Computed values

Ti4O5 (space group I4/m) by PBEsol+DMFT => maximum long-time d-shell magnetic moment in the paramagnetic phase 0.156 μ_B, largest instantaneous d-shell magnetic moment 1.435 μ_B